{"compound": "Mg5Pt6Ga", "space_group": "Immm", "method": "DFT-r2SCAN", "width of the energy range where the principal components of Re ε differ in sign [eV]": 0.00, "mean interband ε″ (800–2500 nm)": 22}
{"compound": "MgRh2Zn8", "space_group": "C2/m", "method": "DFT-r2SCAN", "width of the energy range where the principal components of Re ε differ in sign [eV]": 0.00, "mean interband ε″ (800–2500 nm)": 45}
{"compound": "Ti2TaAg", "space_group": "P4/mmm", "method": "DFT-r2SCAN", "width of the energy range where the principal components of Re ε differ in sign [eV]": 0.00, "mean interband ε″ (800–2500 nm)": 50}
{"compound": "PdCu5Al6", "space_group": "Cmmm", "method": "DFT-r2SCAN", "width of the energy range where the principal components of Re ε differ in sign [eV]": 0.00, "mean interband ε″ (800–2500 nm)": 43}
{"compound": "Mg6RhCu2", "space_group": "P-3m1", "method": "DFT-r2SCAN", "width of the energy range where the principal components of Re ε differ in sign [eV]": 0.00, "mean interband ε″ (800–2500 nm)": 32}
{"compound": "LaRhZn2", "space_group": "Pmmn", "method": "DFT-r2SCAN", "width of the energy range where the principal components of Re ε differ in sign [eV]": 0.00, "mean interband ε″ (800–2500 nm)": 43}
{"compound": "Mg5CuIn4", "space_group": "P4/mmm", "method": "DFT-r2SCAN", "width of the energy range where the principal components of Re ε differ in sign [eV]": 0.00, "mean interband ε″ (800–2500 nm)": 40}
{"compound": "Ca3Mg5", "space_group": "Cmmm", "method": "DFT-r2SCAN", "width of the energy range where the principal components of Re ε differ in sign [eV]": 0.00, "mean interband ε″ (800–2500 nm)": 24}
{"compound": "AgZn3Al3", "space_group": "P6_3/m", "method": "DFT-r2SCAN", "width of the energy range where the principal components of Re ε differ in sign [eV]": 0.00, "mean interband ε″ (800–2500 nm)": 96}
{"compound": "Mg4ZrNb3N8", "space_group": "R-3m", "method": "DFT-r2SCAN", "width of the energy range where the principal components of Re ε differ in sign [eV]": 0.56, "mean interband ε″ (800–2500 nm)": 3.3}
{"compound": "LaMn2C2", "space_group": "I4/mmm", "method": "DFT-r2SCAN", "width of the energy range where the principal components of Re ε differ in sign [eV]": 0.00, "mean interband ε″ (800–2500 nm)": 26}
{"compound": "Ca2NiZn", "space_group": "P2_1/m", "method": "DFT-r2SCAN", "width of the energy range where the principal components of Re ε differ in sign [eV]": 0.00, "mean interband ε″ (800–2500 nm)": 26}
{"compound": "Sr3Pt4Sb4", "space_group": "Immm", "method": "r²SCAN+rVV10", "width of the energy range where the principal components of Re ε differ in sign [eV]": 0.00, "mean interband ε″ (800–2500 nm)": 28}
{"compound": "Sc2FeZn3", "space_group": "R-3m", "method": "DFT-r2SCAN", "width of the energy range where the principal components of Re ε differ in sign [eV]": 0.00, "mean interband ε″ (800–2500 nm)": 34}
{"compound": "ordered AuGa0.5Al0.5", "space_group": "R3m", "method": "DFT-r2SCAN", "width of the energy range where the principal components of Re ε differ in sign [eV]": 0.00, "mean interband ε″ (800–2500 nm)": 48}
{"compound": "Zn5Ga3", "space_group": "I-4m2", "method": "DFT-r2SCAN", "width of the energy range where the principal components of Re ε differ in sign [eV]": 0.00, "mean interband ε″ (800–2500 nm)": 55}
{"compound": "Cu5Zn2Al2", "space_group": "C2/m", "method": "DFT-r2SCAN", "width of the energy range where the principal components of Re ε differ in sign [eV]": 0.00, "mean interband ε″ (800–2500 nm)": 24}
{"compound": "SrPdPtAl2", "space_group": "P4/nmm", "method": "DFT-r2SCAN", "width of the energy range where the principal components of Re ε differ in sign [eV]": 0.00, "mean interband ε″ (800–2500 nm)": 41}
{"compound": "NbPdGa", "space_group": "I4mm", "method": "DFT-r2SCAN", "width of the energy range where the principal components of Re ε differ in sign [eV]": 0.00, "mean interband ε″ (800–2500 nm)": 30}
{"compound": "Sc3Cu2Zn3", "space_group": "P-62m", "method": "DFT-r2SCAN", "width of the energy range where the principal components of Re ε differ in sign [eV]": 0.00, "mean interband ε″ (800–2500 nm)": 36}
{"compound": "InSn4", "space_group": "Immm", "method": "DFT-r2SCAN", "width of the energy range where the principal components of Re ε differ in sign [eV]": 0.00, "mean interband ε″ (800–2500 nm)": 45}
{"compound": "BaAg2In9", "space_group": "P6/mmm", "method": "DFT-r2SCAN", "width of the energy range where the principal components of Re ε differ in sign [eV]": 0.00, "mean interband ε″ (800–2500 nm)": 68}
{"compound": "La2RuPdN", "space_group": "P4/mmm", "method": "DFT-r2SCAN", "width of the energy range where the principal components of Re ε differ in sign [eV]": 0.00, "mean interband ε″ (800–2500 nm)": 25}
{"compound": "LaRhPt", "space_group": "Imma", "method": "DFT-r2SCAN", "width of the energy range where the principal components of Re ε differ in sign [eV]": 0.00, "mean interband ε″ (800–2500 nm)": 36}
{"compound": "La2YMg3Ir2Pt", "space_group": "Amm2", "method": "DFT-r2SCAN", "width of the energy range where the principal components of Re ε differ in sign [eV]": 0.00, "mean interband ε″ (800–2500 nm)": 45}
{"compound": "Au3GaSn", "space_group": "P2_1/m", "method": "DFT-r2SCAN", "width of the energy range where the principal components of Re ε differ in sign [eV]": 0.00, "mean interband ε″ (800–2500 nm)": 50}
{"compound": "Zr2MnAu", "space_group": "P4/mmm", "method": "DFT-r2SCAN", "width of the energy range where the principal components of Re ε differ in sign [eV]": 0.00, "mean interband ε″ (800–2500 nm)": 30}
{"compound": "ordered MoAs0.5P1.5", "space_group": "Cm", "method": "DFT-r2SCAN", "width of the energy range where the principal components of Re ε differ in sign [eV]": 0.03, "mean interband ε″ (800–2500 nm)": 9.3}
{"compound": "tetragonal perovskite SrNbO3", "space_group": "I4/mcm", "method": "DFT-r2SCAN", "width of the energy range where the principal components of Re ε differ in sign [eV]": 0.00, "mean interband ε″ (800–2500 nm)": 0.28}
{"compound": "ZrCu7Ga5", "space_group": "Imm2", "method": "DFT-r2SCAN", "width of the energy range where the principal components of Re ε differ in sign [eV]": 0.00, "mean interband ε″ (800–2500 nm)": 48}
{"compound": "Sr2Au3Al", "space_group": "Fmmm", "method": "DFT-r2SCAN", "width of the energy range where the principal components of Re ε differ in sign [eV]": 0.00, "mean interband ε″ (800–2500 nm)": 24}
{"compound": "Ag2In8Ga", "space_group": "C2/m", "method": "DFT-r2SCAN", "width of the energy range where the principal components of Re ε differ in sign [eV]": 0.00, "mean interband ε″ (800–2500 nm)": 87}